When Cs2KAs (space group P63/mmc) is calculated with r²SCAN+rVV10, the formation energy is -0.5 eV per atom.
We ran r²SCAN+rVV10 on tetragonal KHfO₂F (space group #123) and found that its formation energy is -3.4 eV per atom.
When SrNi3O6 (space group P2/m) is calculated with r2SCAN, the formation energy is -1.5 eV per atom.
We ran HSE06 on BaSrSF2 (space group P3m1) and found that its formation energy is -3.3 eV per atom.
When monoclinic KAsSe₂ (space group #9) is calculated with r2SCAN, the formation energy is -0.7 eV per atom.
When rhombohedral Ni₄MnO₅ (space group #166) is calculated with r²SCAN+U, the formation energy is -1.4 eV per atom.
We ran r2SCAN on tetragonal SrMnCuGe₂ (space group #131) and found that its formation energy is -0.5 eV per atom.
We ran r2SCAN on tetragonal HfCoZnAl₄ (space group #123) and found that its formation energy is -0.4 eV per atom.
We ran HSE06 on Li2ZnSiO4 (space group Pmn21) and found that its formation energy is -2.4 eV per atom.
When rhombohedral YbMnS₂ (space group #166) is calculated with r2SCAN, the formation energy is -1.7 eV per atom.
We ran rev-vdW-DF2 on HfTe3 (space group P21/m) and found that its formation energy is -0.6 eV per atom.
We ran r²SCAN+rVV10 on Y2Pd3Te3 (space group Cc) and found that its formation energy is -1.1 eV per atom.